In the lab, ZnSe (phase not stated) shows a hole mass of 0.6 m_e (300 K, zincblende and wurtzite not distinguished). RPBE gives 6H-zinc monoselenide (space group P63mc) a hole mass (harmonic mean over directions) of 0.274 m_e.
LDA gives Sc3Al2N5 (space group C2/m) a hole mass (harmonic mean over directions) of 0.423 m_e.
PBE gives Al6P2As3Sb (space group Cm) (ε_[001] = +0.8%, uniaxial) a hole mass (harmonic mean over directions) of 0.287 m_e, an energy relative to the unstrained cell of 0.608 meV/atom and a uniaxial stress, positive in tension of 1.033 GPa.
PBEsol gives Ba2HgIn2O6 (space group R-3m) (remark: doubtful) a hole mass (harmonic mean over directions) of 1.219 m_e.
PBE+D3 predicts that H-LaBO3 (space group P21/m) (+2% uniaxial strain along [001]) has a hole mass (harmonic mean over directions) of 1.432 m_e, an energy relative to the unstrained cell of 1.106 meV/atom and a uniaxial stress, positive in tension of 1.345 GPa.
mBJ gives Li3Cu5O4 (space group C2) a hole mass (harmonic mean over directions) of 1.438 m_e.
PBE predicts that NaMgBO3 (space group C2/c) (ε_[100] = -1%, uniaxial) has a hole mass (harmonic mean over directions) of 1.635 m_e, an energy relative to the unstrained cell of 0.744 meV/atom and a uniaxial stress, positive in tension of -2.026 GPa.
PW91 gives a sheet of BiSb3S6 a hole mass (harmonic mean over directions) of 0.728 m_e.
LDA predicts that Si3As4 (space group P-43m) (in the unit cell of Ge3As4) has a hole mass (harmonic mean over directions) of 0.354 m_e, a shear modulus (Hill average) of 34.79 GPa, a Young's modulus (Hill average) of 83.94 GPa, an elastic constant C11 of 83.56 GPa and an elastic constant C12 of 29.74 GPa.
SCAN predicts that KScSn2O6 (space group P4/mmm) has a hole mass (harmonic mean over directions) of 1.505 m_e.
LDA predicts that cubic strontium zirconium trioxide (space group Pm-3m) (remark: doubtful) has a hole mass (harmonic mean over directions) of 1.821 m_e.
In experiments on unstrained Si (phase not stated), the hole mass is 0.16 m_e (lowest hole mass). PBEsol gives elemental silicon (space group C2/m) (ε_[100] = +3.6%, uniaxial) (remark: doubtful: the gap is so narrow that the bands may be inverted) a hole mass (harmonic mean over directions) of 0.241 m_e.